First-principles data

Q: What does DFT (PBE) give for ordered Hg0.5Zn0.5Se0.125S0.375Te0.5 in Pm?
A: The excess enthalpy over a mechanical mixture of R3m HgZnSTe and R3m HgZnSeTe is -1.429 meV per atom.